Calculated properties

G₀W₀@PBEsol predicts that TlSnO3 (Pm-3m) (start: PBEsol) has a quasiparticle renormalization factor Z at E_F from G₀W₀ on top of PBEsol of 0.57, a Fermi-level band narrowing in one-shot GW starting from PBEsol of -8 % and a G0W0 occupied bandwidth (PBEsol starting point) of 10.43 eV.
G₀W₀@PBEsol predicts that cubic NO3Ta2 (Pn-3m) (start: PBEsol) has a quasiparticle renormalization factor Z at E_F from G₀W₀ on top of PBEsol of 0.59, a Fermi-level band narrowing in one-shot GW starting from PBEsol of 10 % and a G0W0 occupied bandwidth (PBEsol starting point) of 0.78 eV.
G₀W₀@PBEsol gives tetragonal In4MgN5 (I-4) (start: PBEsol) a quasiparticle renormalization factor Z at E_F from G₀W₀ on top of PBEsol of 0.57, a Fermi-level band narrowing in one-shot GW starting from PBEsol of 2 % and a G0W0 occupied bandwidth (PBEsol starting point) of 5.36 eV.
G₀W₀@PBEsol predicts that monoclinic Ca2NbO6Ti (P21/c) (start: PBEsol) has a quasiparticle renormalization factor Z at E_F from G₀W₀ on top of PBEsol of 0.58, a Fermi-level band narrowing in one-shot GW starting from PBEsol of 10 % and a G0W0 occupied bandwidth (PBEsol starting point) of 0.52 eV.
G₀W₀@PBEsol gives trigonal As2O6Tl (P-31m) (start: PBEsol) a quasiparticle renormalization factor Z at E_F from G₀W₀ on top of PBEsol of 0.58, a Fermi-level band narrowing in one-shot GW starting from PBEsol of -6 % and a G0W0 occupied bandwidth (PBEsol starting point) of 8.84 eV.
G₀W₀@PBEsol gives cubic OsRu3Si4 (Im-3m) (start: PBEsol) a quasiparticle renormalization factor Z at E_F from G₀W₀ on top of PBEsol of 0.74, a Fermi-level band narrowing in one-shot GW starting from PBEsol of -12 % and a G0W0 occupied bandwidth (PBEsol starting point) of 13.75 eV.